Calculated properties

crystal  space group  system  theory  remark  result
antimony  P6₃/mmc  -  rSCAN  -  D(E) averaged from about 0.2 eV below to about 0.2 eV above EF 0.658 states/eV per atom; average Fermi velocity 11.29 10⁵ m/s; ΔE (vs. R3̄m phase) 419.2 meV per atom
Mg4As2S  P-6m2  -  DFT (LDA)  -  calculated min. direct gap 0.569 eV
ordered Ge₀.₅Sn₀.₅Si₂N₄  P1  +2.4% uniaxial strain along [100], other dimensions held  GFN1-xTB (tight binding)  -  average electron effective mass 0.71 mₑ
ordered MgSn₀.₅Ge₀.₅O₃  R3  -2% biaxial strain in the (11-20) plane  HSE06@PBE  -  calculated E_gap 4.06 eV
PtCuGa  F4̄3m  -  MACE-MPA-0 (machine-learned potential)  -  formation energy from the elements -0.16 eV/atom
Fe₃Co₂Pt  Cmmm  -  DFT-PBEsol  doubtful: it includes the strain energy of another functional's geometry  formation energy from the elements 0.01 eV/atom
ScGaO₃  P6₃/mmc  +2.4% biaxial strain in the (11-20) plane, other dimensions held  DFT-r2SCAN  -  strain energy 16.98 meV per atom; mean in-plane normal stress in the tension-positive convention 9.796 GPa
CrMoC₂  R3̄m  +2% biaxial strain in the (0001) plane  DFT (LDA)  -  total magnetic moment per atom 0.38 μB/atom